Computed values

Formula	System	Method	Remark	Average back-bond ICOHP to Mo before surface modification (bonds that stay intact, surface Mo that receives 3 added H) [eV]	Mean ICOHP of the intact Mo–Mo back bonds after modification, for surface Mo bonded to 3 added H [eV]
H-covered Mo(110) at a coverage of 14.3 H atoms/nm², starting from the clean surface	A = 0.84 nm² per surface cell	r2SCAN+rVV10	from a provisional projection	-2.27	-2.01